formula, space group, case, method, remark, result
SnSe2 (stannic selenide), "R-3m, no. 166", mobile holes (h⁺), HSE06 + spin-orbit coupling, -, Seebeck coefficient at 900 K and a carrier concentration of 1e+18 cm⁻³ 82 μV/K; Seebeck coefficient at 900 K and a carrier concentration of 1e+19 cm⁻³ 597 μV/K; Seebeck coefficient at 900 K and a carrier concentration of 1e+20 cm⁻³ 428 μV/K; Seebeck coefficient at 900 K and a carrier concentration of 1e+21 cm⁻³ 231 μV/K
Cu2HfS3, "P21/m, no. 11", free carriers (electrons), r2SCAN + spin-orbit coupling, "The undoped crystal's own electrons and holes change the coefficient by 10 μV/K or more up to 10¹⁸ per cm³ at 600 K and up to 10¹⁹ at 900 K, and the second set's often at heavier doping and lower temperature too. Those values hang on the gap, and on giving electrons and holes the same relaxation time. r2SCAN usually makes a gap too narrow. HSE06 gives these bands a gap of 1.40 eV", Seebeck coefficient at 900 K and a carrier concentration of 1e+18 cm⁻³ -78 μV/K; Seebeck coefficient at 900 K and a carrier concentration of 1e+19 cm⁻³ -396 μV/K; Seebeck coefficient at 900 K and a carrier concentration of 1e+20 cm⁻³ -302 μV/K; Seebeck coefficient at 900 K and a carrier concentration of 1e+21 cm⁻³ -104 μV/K
Sr2TeF2, "I4/mmm, no. 139", free carriers (electrons), HSE06 + spin-orbit coupling, -, Seebeck coefficient at 900 K and a carrier concentration of 1e+18 cm⁻³ -710 μV/K; Seebeck coefficient at 900 K and a carrier concentration of 1e+19 cm⁻³ -511 μV/K; Seebeck coefficient at 900 K and a carrier concentration of 1e+20 cm⁻³ -314 μV/K; Seebeck coefficient at 900 K and a carrier concentration of 1e+21 cm⁻³ -125 μV/K
antiperovskite Mg3BiN, -, mobile holes (h⁺), r2SCAN + spin-orbit coupling, "The undoped crystal's own electrons and holes change the coefficient by 10 μV/K or more up to 10¹⁸ per cm³ at 900 K, and the second set's often at heavier doping and lower temperature too. Those values hang on the gap, and on giving electrons and holes the same relaxation time. r2SCAN usually makes a gap too narrow. HSE06 gives these bands a gap of 0.80 eV", Seebeck coefficient at 900 K and a carrier concentration of 1e+18 cm⁻³ 296 μV/K; Seebeck coefficient at 900 K and a carrier concentration of 1e+19 cm⁻³ 343 μV/K; Seebeck coefficient at 900 K and a carrier concentration of 1e+20 cm⁻³ 170 μV/K; Seebeck coefficient at 900 K and a carrier concentration of 1e+21 cm⁻³ 76 μV/K
WO3 (tungstia), "Pbcm, no. 57", free carriers (electrons), r2SCAN + spin-orbit coupling, -, Seebeck coefficient at 900 K and a carrier concentration of 1e+18 cm⁻³ -639 μV/K; Seebeck coefficient at 900 K and a carrier concentration of 1e+19 cm⁻³ -441 μV/K; Seebeck coefficient at 900 K and a carrier concentration of 1e+20 cm⁻³ -250 μV/K; Seebeck coefficient at 900 K and a carrier concentration of 1e+21 cm⁻³ -93 μV/K
Cd4TeSeS2, "I-42m, no. 121", mobile holes (h⁺), r2SCAN + spin-orbit coupling, "The undoped crystal's own electrons and holes change the coefficient by 10 μV/K or more up to 10¹⁸ per cm³ at 900 K, and the second set's often at heavier doping and lower temperature too. Those values hang on the gap, and on giving electrons and holes the same relaxation time. r2SCAN usually makes a gap too narrow. HSE06 gives these bands a gap of 1.44 eV", Seebeck coefficient at 900 K and a carrier concentration of 1e+18 cm⁻³ 667 μV/K; Seebeck coefficient at 900 K and a carrier concentration of 1e+19 cm⁻³ 493 μV/K; Seebeck coefficient at 900 K and a carrier concentration of 1e+20 cm⁻³ 303 μV/K; Seebeck coefficient at 900 K and a carrier concentration of 1e+21 cm⁻³ 145 μV/K
CuTe2Br, P21/c, holes, HSE06 + spin-orbit coupling, -, Seebeck coefficient at 900 K and a carrier concentration of 1e+18 cm⁻³ 692 μV/K; Seebeck coefficient at 900 K and a carrier concentration of 1e+19 cm⁻³ 552 μV/K; Seebeck coefficient at 900 K and a carrier concentration of 1e+20 cm⁻³ 356 μV/K; Seebeck coefficient at 900 K and a carrier concentration of 1e+21 cm⁻³ 165 μV/K
Rb2Mg(H2P2O7)2·2H2O, P-1, electrons, HSE06 + spin-orbit coupling, -, Seebeck coefficient at 900 K and a carrier concentration of 1e+18 cm⁻³ -550 μV/K; Seebeck coefficient at 900 K and a carrier concentration of 1e+19 cm⁻³ -353 μV/K; Seebeck coefficient at 900 K and a carrier concentration of 1e+20 cm⁻³ -168 μV/K
BaBi6O4(PO4)4, "P-1, no. 2", free carriers (electrons), HSE06 + spin-orbit coupling, -, Seebeck coefficient at 900 K and a carrier concentration of 1e+18 cm⁻³ -748 μV/K; Seebeck coefficient at 900 K and a carrier concentration of 1e+19 cm⁻³ -549 μV/K; Seebeck coefficient at 900 K and a carrier concentration of 1e+20 cm⁻³ -350 μV/K; Seebeck coefficient at 900 K and a carrier concentration of 1e+21 cm⁻³ -146 μV/K
HfAuIn, "F-43m, no. 216", mobile holes (h⁺), HSE06 + spin-orbit coupling, -, Seebeck coefficient at 900 K and a carrier concentration of 1e+18 cm⁻³ -169 μV/K; Seebeck coefficient at 900 K and a carrier concentration of 1e+19 cm⁻³ 35 μV/K; Seebeck coefficient at 900 K and a carrier concentration of 1e+20 cm⁻³ 295 μV/K; Seebeck coefficient at 900 K and a carrier concentration of 1e+21 cm⁻³ 132 μV/K
alpha-calcium pentafluoroaluminate, -, mobile holes (h⁺), r2SCAN + spin-orbit coupling, "The holes are so heavy that they may hop rather than move in bands, which the calculation assumes", Seebeck coefficient at 900 K and a carrier concentration of 1e+18 cm⁻³ 882 μV/K; Seebeck coefficient at 900 K and a carrier concentration of 1e+19 cm⁻³ 684 μV/K; Seebeck coefficient at 900 K and a carrier concentration of 1e+20 cm⁻³ 486 μV/K; Seebeck coefficient at 900 K and a carrier concentration of 1e+21 cm⁻³ 288 μV/K
Cs2Pt3S4, Fmmm, electrons, HSE06 + spin-orbit coupling, -, Seebeck coefficient at 900 K and a carrier concentration of 1e+18 cm⁻³ -772 μV/K; Seebeck coefficient at 900 K and a carrier concentration of 1e+19 cm⁻³ -574 μV/K; Seebeck coefficient at 900 K and a carrier concentration of 1e+20 cm⁻³ -376 μV/K; Seebeck coefficient at 900 K and a carrier concentration of 1e+21 cm⁻³ -177 μV/K